Computed values

Na₂SnSe₃ in P-1 / PBEsol / formation energy: -0.73 eV/atom
HfTa₂Si₆ in C222 / PET-OMAD-S (machine-learned potential) / formation energy: -0.58 eV/atom
RbAlHf2O6 in P4/mmm / LDA / formation energy: -3.37 eV/atom
Ga2InN3 in P21/m / RPBE (remark: doubtful: it includes the strain energy of another functional's geometry) / formation energy: 0.28 eV/atom
ordered SnSe₀.₅Te₀.₅ in R-3m / PBE (remark: doubtful: it includes the strain energy of another functional's geometry) / formation energy: -0.34 eV/atom
Hf₅CN₄ in Immm / MACE-MPA-0 (machine-learned potential) / formation energy: -1.70 eV/atom
WMoSe3Te in C2/m / r2SCAN (remark: doubtful: it includes the strain energy of another functional's geometry) / formation energy: -0.54 eV/atom
2H-CuAlO₂ / MACE-MPA-0 (machine-learned potential) / formation energy: -2.21 eV/atom
NiAs-type VP in P63/mmc / PET-OMat-S (machine-learned potential) / formation energy: -0.84 eV/atom [observed: formation enthalpy = -255.2 kJ/mol (298 K)]
MgSiN₂ in R-3m / r²SCAN+rVV10 (remark: doubtful: it includes the strain energy of another functional's geometry) / formation energy: -1.20 eV/atom
VAsO5 in P-1 / PBE+D3(BJ) / formation energy: -1.57 eV/atom
Fe2P2S3Se3 in Cm, sheet, 1 layer / PET-OMat-S (machine-learned potential) (remark: doubtful: it includes the strain energy of another functional's geometry) / formation energy: -0.17 eV/atom
TiPtSi2 in Pmn21 / PET-MAD-S 1.6 (machine-learned potential) / formation energy: -0.59 eV/atom
tetragonal TlInTe2 in I4/mcm / PBEsol / formation energy: -0.32 eV/atom
La₂Co₃ in Cmce / PBEsol / formation energy: -0.07 eV/atom
K4ZnP2 in R-3m / r2SCAN / formation energy: -0.53 eV/atom
Hg₂MgZn₂S₂Te₃ in Pm / r2SCAN (remark: doubtful: it includes the strain energy of another functional's geometry) / formation energy: -0.52 eV/atom
AlIn2GaO6 in R3 / PBEsol (remark: doubtful: it includes the strain energy of another functional's geometry) / formation energy: -2.03 eV/atom
ordered Au₂As₀.₅P₂.₅ in Cm / SCAN (remark: doubtful: it includes the strain energy of another functional's geometry) / formation energy: -0.20 eV/atom
ReSTe in R3m, 2D sheet, 1-layer slab / r²SCAN+rVV10+SOC / formation energy: 0.04 eV/atom
SrSnO2 in P21/c / SevenNet-l3i5+D3(BJ) (machine-learned potential) / formation energy: -2.12 eV/atom
MgLu₂Ga in Fm-3m / SevenNet-0 (machine-learned potential) / formation energy: -0.31 eV/atom
BaMn₂Sb₂ in I4/mmm / r2SCAN (remark: not the ground state; doubtful: it includes the strain energy of another functional's geometry) / formation energy: -0.55 eV/atom
FeNiC₂O₆ in R-3 / PBEsol / formation energy: -1.21 eV/atom